First-principles data

At the DFT (PBEsol) level, Cd substituting for Ga (next to 2 N) in Ga4NAs2Sb (space group Pmm2) (1 in 16) shows a density of states within about 0.4 eV of the Fermi level of 0.074 states/eV per atom. According to DFT (PBEsol), the In_Al defect in Al4CuPt (space group I422) (on 1 of 16 sublattice sites) has a density of states within about 0.4 eV of the Fermi level of 0.355 states/eV per atom. At the DFT (PBEsol) level, MoWC (space group Pna2_1) shows a density of states within about 0.4 eV of the Fermi level of 0.529 states/eV per atom. According to DFT (PBEsol), ZnCd2O3 (space group P-3m1) has a density of states within about 0.4 eV of the Fermi level of 0.030 states/eV per atom.